1. MgCdZn2Te4 (R3m), (11-20) slab, thickness t = 6.6 Å: r2SCAN meta-GGA calculated band gap 2.1 eV